Computed values

tetragonal PbTiO3 (P4mm), at 20 GPa by HSE06 -> theoretical lowest direct bandgap 2.610 eV